1. Ag<sub>8</sub>In<sub>7</sub>NbTe<sub>8</sub>Se<sub>8</sub>(22-1) (C2): r2SCAN+rVV10 E<sub>surf</sub> 0.43 J/m²
2. Pd<sub>4</sub>Se (palladium selenide) (P-42<sub>1</sub>c), (201) facet: r2SCAN+rVV10 E<sub>surf</sub> 1.51 J/m²
3. Ba<sub>17</sub>CdCr<sub>12</sub>S<sub>36</sub> (barium cadmium chromium sulfide) (P1), (2-10) facet: r2SCAN (remark: may be polar) E<sub>surf</sub> 0.65 J/m²
4. LaAuO<sub>2</sub> (lanthanum gold oxide) (P6<sub>3</sub>/mmc), (10-10) facet: r2SCAN E<sub>surf</sub> 0.63 J/m²
5. TmBiTe<sub>3</sub> (thulium bismuth telluride) (R3m), (11-20) facet: r2SCAN+U+rVV10 E<sub>surf</sub> 0.72 J/m²
6. Ni4In (I4/m), (231) surface: r2SCAN E<sub>surf</sub> 1.69 J/m²
7. Ta<sub>6</sub>CN<sub>2</sub>(21-31) (P-31m): r2SCAN E<sub>surf</sub> 3.00 J/m²
8. Ti<sub>3</sub>S (titanium sulfide) (Cmcm), (041) facet: r2SCAN E<sub>surf</sub> 1.87 J/m²
9. LiCuTa2O6 (01-12) surface (R3, #146): r2SCAN (remark: may be polar) E<sub>surf</sub> 1.10 J/m²
10. PbMg<sub>17</sub>Zn<sub>18</sub>Se<sub>18</sub>S<sub>18</sub>(01-12) (P3m1): r2SCAN E<sub>surf</sub> 0.65 J/m²
11. Mg-Rh-Zn compound Mg<sub>2</sub>Rh<sub>3</sub>Zn (Cmmm), (100) facet: r2SCAN E<sub>surf</sub> 1.75 J/m²
12. PSe(302) (P2<sub>1</sub>/c): r2SCAN+rVV10 E<sub>surf</sub> 0.15 J/m²